Simulation summary

## monoclinic La4SbScSe2 in P2/m, constrained to the La4BiSbSe2 lattice
r2SCAN results
K0: 50 GPa